First-principles data

Crystal & Space group & Theory & Result \\
\hline
AlGa$_2$CuCa & I$\bar{4}$m2, tetragonal & r2SCAN & mean atoms-in-molecules (AIM) charge on Ca 1.38 e; mean atoms-in-molecules (AIM) charge on Cu -0.43 e; mean atoms-in-molecules (AIM) charge on Ga -1.16 e; mean atoms-in-molecules (AIM) charge on Al 1.36 e \\
CoIr & Pmmn & r2SCAN & mean atoms-in-molecules (AIM) charge on Co 0.36 e; mean atoms-in-molecules (AIM) charge on Ir -0.36 e \\
Co$_{25}$Si$_9$ & P$\bar{3}$, trigonal & r2SCAN & mean atoms-in-molecules (AIM) charge on Co -0.12 e; mean atoms-in-molecules (AIM) charge on Si 0.33 e \\
Co$_3$Mn & Pmmn, orthorhombic & r2SCAN & mean atoms-in-molecules (AIM) charge on Mn 0.48 e; mean atoms-in-molecules (AIM) charge on Co -0.16 e \\
CaAg4As2 & R-3m & r2SCAN & mean atoms-in-molecules (AIM) charge on Ca 1.45 e; mean atoms-in-molecules (AIM) charge on Ag 0.05 e; mean atoms-in-molecules (AIM) charge on As -0.82 e \\
Ir$_2$Tm$_5$ & C2/c, monoclinic & r2SCAN & mean atoms-in-molecules (AIM) charge on Tm 1.18 e; mean atoms-in-molecules (AIM) charge on Ir -2.96 e \\
Zn$_2$AgCu$_4$ & Immm, orthorhombic & r2SCAN & mean atoms-in-molecules (AIM) charge on Cu -0.06 e; mean atoms-in-molecules (AIM) charge on Ag -0.19 e; mean atoms-in-molecules (AIM) charge on Zn 0.21 e \\
Cs4In2S5 & P-1 & r2SCAN+rVV10 & mean atoms-in-molecules (AIM) charge on Cs 0.80 e; mean atoms-in-molecules (AIM) charge on In 1.28 e; mean atoms-in-molecules (AIM) charge on S -1.15 e \\